With PBEsol, we obtain for LuAlSi in Cmcm (remark: not checked against measurements) a ρ₀λ product along a (constant mean free path approximation) of 12.5 ×10⁻¹⁶ Ω m², a ρλ along the b axis at constant λ of 28.4 ×10⁻¹⁶ Ω m², a ρλ along the c axis at constant λ of 20.4 ×10⁻¹⁶ Ω m² and an orientation-averaged ρ₀λ figure of merit in the constant-mean-free-path approximation of 18.3 ×10⁻¹⁶ Ω m².

Calculations on Lu2Ni2Al in Immm with r2SCAN + SOC (remark: not checked against measurements) yield a ρ₀λ product along a (constant mean free path approximation) of 9.26 ×10⁻¹⁶ Ω m², a ρλ along the b axis at constant λ of 28.6 ×10⁻¹⁶ Ω m², a ρλ along the c axis at constant λ of 13.4 ×10⁻¹⁶ Ω m² and an orientation-averaged ρ₀λ figure of merit in the constant-mean-free-path approximation of 13.8 ×10⁻¹⁶ Ω m².